DFT results

r2SCAN+SOC predicts that the (100) surface plane of monoclinic Mo₃Hf₂Si₄ (P2₁/c, no. 14) (t_film = 12.5 Å) has a γ_surf of 2.01 J/m^2.